Computed values

In experiments on Al2O3 (α, R-3c), the band gap is 8.8 eV (300 K). HSE06 gives aluminium oxide (Pnma) (remark: doubtful: the cells may differ in a second way, such as a distortion that only some of them made, so their differences needn't come from the stated change) a calculated band gap of 5.25 eV.
HSE06 predicts that ThTlInF₆ (P6̄) (+3% biaxial strain in the (0001) plane) has a volume of 18.8 Å³ per atom.
PET-OMAD-S+D3(BJ) (machine-learned potential) gives CdSbI (P2₁/m) (remark: doubtful) a formation energy of -0.35 eV per atom.
r2SCAN gives GaSH (P6̄m2) a volume of 12.0 Å³ per atom.